Simulation summary

1. Fe2Pd3Cu3 [Immm, orthorhombic]: r²SCAN ρλ figure of merit along the worst transport axis 16.9 ×10⁻¹⁶ Ω m², spin polarization of the current 46 %
2. BiPd2Te2 [P63/mmc, hexagonal]: r2SCAN+rVV10 ρλ figure of merit along the worst transport axis 16.8 ×10⁻¹⁶ Ω m²
3. LaIn2Ge [P4mm]: r²SCAN ρλ figure of merit along the worst transport axis 52.5 ×10⁻¹⁶ Ω m²
4. AuSnSe [Pnma, orthorhombic]: r2SCAN+rVV10 ρλ figure of merit along the worst transport axis 62.0 ×10⁻¹⁶ Ω m²